DFT results

When rhombohedral H$_4$SnNCl$_3$ (R3, no. 146) is calculated with LAK, the hole eff. mass (directional harmonic avg.) is 0.489 mₑ.